Calculated properties

Task: estimate the r2SCAN meta-GGA result for a neutral Cu-on-Sn antisite in BaCuSn (P-6m2) (24-atom cell).
Answer: density of states within about 0.4 eV of the Fermi energy 0.571 states/eV per atom

Task: estimate the r2SCAN meta-GGA result for Pb on the Al site (PbAl) (14-fold site) in Al8 Cr4 La1 (C2/m) (1 out of 16).
Answer: density of states within about 0.4 eV of the Fermi energy 0.552 states/eV per atom, DOS spin polarization near E_F -11.20 %, net magnetic moment of the simulation cell (spin only) 9.609 μB and maximum site-projected spin moment 1.489 μB

Q: What does HSE06 hybrid DFT give for Au1 Pt6 W1 (P4/mmm)?
A: The density of states within about 0.4 eV of the Fermi energy is 0.507 states/eV per atom.

Q: What does PBEsol+SOC give for Zr2Fe3Si (P63/mmc)?
A: The density of states within about 0.4 eV of the Fermi energy is 0.691 states/eV per atom, the maximum site-projected spin moment is 1.650 μB and the maximum absolute local orbital moment is 0.048 μB.